Computed values

RPBE-D3//r²SCAN+rVV10 run on W(NtBu)2(NMe2)2 adsorbed on α-quartz SiO2(0001) with 9.7 geminal silanols per nm², coverage 0.70 per nm², intact (remark: the same calculation in r2SCAN+rVV10 missed its lab check; at best metastable, as a reacted form is lower in r2SCAN+rVV10) finished: adsorption energy (negative if bound) = -0.78 eV